Simulation summary

Formula, Case, Functional, Remark, Result
polar orthorhombic ZrO2 (space group Pca2_1) with 3.12% of the cations replaced by Gd and 1.56% of the anions replaced by F, "zero stress, one Zr31GdO63F special quasirandom structure (SQS)", GGA-PBEsol, not checked against measurements, mean optical permittivity 5.45
gas-phase ligand exchange NiCp2 + AlH3 → NiHCp + AlH2Cp, -, r2SCAN-D4//ωB97X-D3(BJ), not checked against measurements, reaction enthalpy at 298 K 89.6 kJ/mol
"boron-doped Al0.67Sc0.33N, hexagonal BN-like polymorph with planarity enforced, 2.08% cation-site doping", "zero stress, one Al31Sc16BN48 special quasirandom structure (SQS)", r2SCAN+rVV10, not checked against measurements, energy relative to the wurtzite phase 90.2 meV per formula unit
system of two uncharged In atoms in free space, "pair potential normalized to the Coulomb repulsion of the bare nuclei, lowest electronic state obtained", scalar-relativistic r2SCAN, not checked against measurements, screening function (2.4 Å apart) -5.59e-05; screening function (2.6 Å apart) -9.02e-05